Computed values

amorphous In-Ga-Zn oxide (In:Ga:Zn = 5:1:3), O atom (bonded to 1 In, 1 Ga and 1 Zn; to 2 In, 1 Ga and 1 Zn without the defect; 2.83 Å from the defect) at interstitial H (charge -1; as a hydroxyl; nearest metals Zn at 2.3 Å, In at 2.6 Å, Ga at 2.8 Å, In at 2.9 Å and Zn at 3.0 Å)
functional: DFT (r2SCAN)
remark: not checked against measurements; a learned potential made the glass; it may ionize in a larger cell; metals trap two of the electrons, and in HSE06 such forms are almost never as stable as charge +1; without the cell's charged background, about 0.2 eV higher per unit of positive charge; with the core hole its sign may differ
initial-state chemical shift of the O 1s binding energy from its mean in the defect-free film: -0.46 eV
initial-state contribution to the O 1s binding energy shift, referenced to the same atom with no defect present: -0.74 eV

amorphous In-Ga-Zn oxide (In:Ga:Zn = 1:4:1), O atom (bonded to 3 Ga; 2.77 Å from the defect) at an O vacancy (charge 0; the missing O was bonded to 1 In and 3 Ga; nearest metals Ga at 1.5 Å, Ga at 2.0 Å, Ga at 2.4 Å, In at 2.5 Å and Ga at 3.2 Å)
functional: DFT (r2SCAN)
remark: not checked against measurements; a learned potential made the glass; with the core hole its sign may differ
initial-state chemical shift of the O 1s binding energy from its mean in the defect-free film: 0.04 eV
initial-state contribution to the O 1s binding energy shift, referenced to the same atom with no defect present: 0.06 eV